* pristine Ru(0001), Ti atom (bonded to 4 F, and to Ru of the surface) of intact adsorbed TiF4, adsorbed at an areal density of 0.99/nm²: PBEsol ΔSCF on r²SCAN+rVV10 geometries (remark: not checked against measurements; less sure for a transition metal in a compound) XPS chemical shift of Ti 2p3/2 vs. Ti bonded to 4 F in TiF4(g) (adsorbate-free surface work function added) -6.08 eV